First-principles data

* intermetallic Ti3FePd12 (P-6m2, hexagonal): r2SCAN V/N 14.7 Å³/atom
* La4GaSi3 (Pmm2): r2SCAN V/N 26.5 Å³/atom
* intermetallic GdScZn4 (P6/mmm, hexagonal): r2SCAN V/N 18.8 Å³/atom
* intermetallic BaAg8Al4 (I4/mmm, tetragonal): r2SCAN V/N 18.8 Å³/atom